Formula & Space group & Theory & Result & expt. \\
\hline
MgSi2Se5 & I-4m2 & r2SCAN+rVV10 & density 4.07 g/cm³; energy above competing phases 149 meV/atom; cohesive energy 3.73 eV/atom & - \\
fcc elemental tantalum & - & DFT-r2SCAN & density 16.13 g/cm³; cohesive energy 7.71 eV/atom; states at Fermi level 1.087 per eV per atom & Ta (Im-3m): cohesive energy 781 kJ/mol (0 K); Ta (cubic, Im-3m): density 16.6 g/cm³ \\